| formula | symmetry | method | remark | mixing energy relative to CuHg2GaTe3S and CuHg2GaSe3S in the Cm structure [meV/atom] |
|---|---|---|---|---|
| CuHg2GaTeSe2S | P1 | vdW-DF-cx | doubtful: it includes the strain energy of another functional's geometry | 7.226 |